Computed values

formula; space group; method; Poisson's ratio (Hill average); longitudinal speed of sound in a polycrystal [km/s]; transverse speed of sound in a polycrystal [km/s]; elastic Debye temperature [K]
TaBaO3; #221; PBEsol+U; 0.282; 6.046; 3.329; 464.1
ZrSb; #198; PBEsol; 0.259; 5.054; 2.884; 340.1
Cs2TeI6; Fm-3m; PBEsol; 0.282; 2.005; 1.104; 104.3
vacancy-ordered double perovskite SnRb2Cl6; #225; BLYP; 0.294; 2.251; 1.216; 125.1